DFT results

| Formula | Symmetry | Method | Remark | Alloy formation enthalpy from the I4/mmm parent compounds Sc₂InN₃ and Sc₂AlN₃ [meV per atom] |
|---|---|---|---|---|
| Sc₄AlInN₆ | Cmmm | LDA | doubtful: the cell and its end members may not have kept one structure | 21.72 |